Computed values

Ag3 Cu5 Fr6 Rb2 (Fmmm, #69) was studied in DFT (r2SCAN), where its E_form equals 0.43 eV per atom.
The (010) surface of CdZnO2 (Cmc21) (6.3 Å film) was studied in DFT (r2SCAN), where its ionisation energy equals 5.62 eV.
An Ir substitutional on Nb (Ir_Nb) in K1 Nb1 O3 (Amm2, #38) (1 in 6) was studied in DFT (PBEsol), where its total spin magnetic moment of the cell equals 2 μB and its largest single-site spin moment (m_max) equals 0.812 μB.
Within r2SCAN+rVV10, Al1 Cu5 Ni2 Pt2(100) surface (C2, #5) (8.4 Å film) is found to have an average DOS within approximately ±0.2 eV of the Fermi level of 0.549 states/eV per atom.